{"formula": "a free-standing (001) film of 6 cation layers cut from monoclinic (P21/c) HfO2", "case": "2×1 cell, bare, doped with 2 Al for Hf and 1 O vacancy per 53 Å² cell, dopants in the second cation layer", "xc": "LDA on r²SCAN+rVV10 geometries", "remark": "not checked against measurements", "E_sol(Al) w.r.t. α-Al₂O₃ and monoclinic HfO2 [eV per Al]": 1.153, "change in vacuum-level offset upon doping (face nearer the dopants minus far face) [eV]": -0.09}
{"formula": "freestanding (001)-oriented ZrO2 thin film 6 cation layers thick, cut from the ferroelectric orthorhombic Pca2_1 phase", "case": "polar axis c, 1×2 cell, with 2 × (OH⁻ added on the positive face and H⁺ added on the negative face), doped with 1 Al for Zr and 1 interstitial H per 53 Å² cell, dopants in the outermost cation layer at the polarization's negative face", "xc": "PBEsol on r²SCAN+rVV10 geometries", "remark": "not checked against measurements", "reaction energy for Al doping that consumes corundum and H2O and yields monoclinic ZrO2 [eV per Al]": -0.785}